Calculated properties

[r2SCAN] Rb2NaGaF6 (Fm-3m): distance to the next valence band = 0.00 eV